DFT (PBEsol) gives a (100)-oriented Al3In2P4As surface (space group #44) (6.0 Å film) a mean nearest-neighbour distance of 2.398 Å, a slab thickness between the outermost nuclei of 4.581 Å and a minimum interatomic distance of 2.323 Å.
r2SCAN meta-GGA gives a neutral Al vacancy (5-fold site) in GaAlGeO5 (space group Pc) (32-atom cell, from the pure elements) (remark: doubtful: it includes the strain energy of another functional's geometry) a formation energy E_f of 13.63 eV.